DFT results

When V_In near the Al2O3/In0.5Ga0.5As(001) interface (As-terminated In0.5Ga0.5As) (2.3 Å into the In0.5Ga0.5As from interface 2, the lower As-terminated (001) face of In0.5Ga0.5As against Al2O3, at a site bonded to 4 As) is calculated with HISS (remark: one site in one model; shallow levels aren't counted; the defect moves or rebonds away from this site), the defect charge q stable over the whole In0.5Ga0.5As bandgap is 1 e.